Computed values

- cubic W (Im-3m, no. 229), random substitution of tungsten by niobium, defect-to-lattice-site ratio 25.0:100: GGA-PBEsol typical distance from Nb to the nearest Nb 2.77 Å, typical distance from Nb to the nearest W 2.74 Å, typical distance from W to the nearest W 2.71 Å